Computed values

Cs4K4CrO5N9F (space group P1, #1), (011) surface, spin-paired calculation; r2SCAN+rVV10; surface energy per unit area 0.27 J/m²
Fe3Mn (space group Fm-3m, #225), (111) surface; DFT (r2SCAN); surface energy per unit area 2.24 J/m²
RuSc3C4 (space group Immm, #71), (101) surface; DFT (r2SCAN); surface energy per unit area 2.14 J/m²
BaSO4 (space group I-4, #82), (112) surface; DFT (r2SCAN); surface energy per unit area 0.39 J/m²
FeTi6C7 (space group R-3, #148), (3-2-12) surface; DFT (r2SCAN); surface energy per unit area 1.59 J/m²
Co4Si7 (space group R-3m, #166), (01-15) surface, spin-paired calculation; DFT (r2SCAN); surface energy per unit area 1.60 J/m²
InCd5Sb2As3 (space group Cc, #9), (31-1) surface; r2SCAN+rVV10; surface energy per unit area 0.60 J/m²
OsFe2MnTaGe (space group Cmc21, #36), (010) surface; r2SCAN+rVV10; surface energy per unit area 2.55 J/m²
Li3TiN2 (space group Ia-3), (211) surface; DFT (r2SCAN); surface energy per unit area 0.59 J/m²
V2GeAs (space group P21/m, #11), (20-1) surface; DFT (r2SCAN); surface energy per unit area 1.51 J/m²
AlCuLa (space group P-62m, #189), (21-30) surface; r2SCAN+rVV10; surface energy per unit area 1.35 J/m²
In2Tl4Se5 (space group Pna21, #33), (011) surface; r2SCAN+rVV10 (remark: perhaps lowered by a distortion); surface energy per unit area 0.33 J/m²